Computed values

r2SCAN with HSE06 band edges predicts that a C dopant on a Si site in orthorhombic Sr₂Si (growth conditions giving the lowest defect formation energy) has a formation energy with Fermi level at valence band top (charge +2) of 1.26 eV, a formation energy with Fermi level at valence band top (charge +1) of 1.45 eV, a formation energy with Fermi level at valence band top (charge 0) of 2.17 eV, a formation energy with Fermi level at valence band top (charge -1) of 3.11 eV and a formation energy with Fermi level at valence band top (charge -2) of 4.43 eV.
r2SCAN with HSE06 band edges predicts that interstitial F in YSnF₇ (yttrium tin fluoride) (P2₁/c) (growth conditions giving the lowest defect formation energy) has a formation energy with Fermi level at valence band top (charge +1) of 1.02 eV, a formation energy with Fermi level at valence band top (charge 0) of 2.08 eV and a formation energy with Fermi level at valence band top (charge -1) of 4.25 eV.
r2SCAN+rVV10 with HSE06 band edges gives interstitial S in HgCd₂S₃ (mercury cadmium sulfide) (Cc) (growth conditions giving the lowest defect formation energy) a formation energy with Fermi level at valence band top (charge +4) of 1.06 eV, a formation energy with Fermi level at valence band top (charge +3) of 0.67 eV, a formation energy with Fermi level at valence band top (charge +2) of 0.55 eV, a formation energy with Fermi level at valence band top (charge +1) of 0.87 eV and a formation energy with Fermi level at valence band top (charge 0) of 1.47 eV.
r2SCAN with HSE06 band edges predicts that a Cu vacancy in CuAuSe₄ (copper gold selenide) (P2₁/m) (growth conditions giving the lowest defect formation energy) has a formation energy with Fermi level at valence band top (charge 0) of 0.69 eV and a formation energy with Fermi level at valence band top (charge -1) of 0.72 eV.